First-principles data

crystal  symmetry  case  functional  computed band gap [eV]
InSbSSe2  P3m1  freestanding sheet, layer number N = 1  HSEsol  1.26
Nb5AlSn2  I4/mcm  (101) facet, 4.6 Å thick  HSE06  0.00